Simulation summary

According to DFT-r2SCAN, In on Zn's site in InGaZnO4 (P2/m) (Ga and Zn ordered in rows, charge +1) has a Bader charge on a single In atom at 0.0 Å from the defect centre of 1.90 e, a q_Bader(O) averaged over 4 atoms 2.1 Å from the defect center of -1.29 e, a Bader charge on a single O atom at 2.2 Å from the defect centre of -1.30 e, a q_Bader(Ga) averaged over 2 atoms 3.2 Å from the defect center of 1.92 e, a Bader charge on a single Zn atom at 3.3 Å from the defect centre of 1.32 e and a q_Bader(Ga) averaged over 4 atoms 3.4 Å from the defect center of 1.93 e.
At the DFT-r2SCAN level, a vacancy of In in bixbyite In2O3 (Ia-3) (charge -3, on the In site with 6 O at 2.18 Å, atom: In with 6 O at 2.08 to 2.31 Å, 3.3 Å from the defect) shows a ground-state Bader charge of In of 1.93 e and an In Bader charge variation ΔQ with respect to the perfect lattice of 0.00 e.
At the DFT-r2SCAN level, H in an interstitial position in indium phosphide InP (charge -1, atom: In with 1 H at 2.06 Å and 4 P at 2.56 to 2.74 Å, 2.1 Å from the defect) shows a ground-state Bader charge of In of 0.90 e and an In Bader charge variation ΔQ with respect to the perfect lattice of 0.08 e.